Calculated properties

According to DFT (LDA), ordered Sr0.5Ca0.5Mg2Al2N4 in P1 (remark: doubtful: it includes the strain energy of another functional's geometry) has an energy of mixing from CaMg2Al2N4 and SrMg2Al2N4 in the Cm structure of 3.449 meV/atom.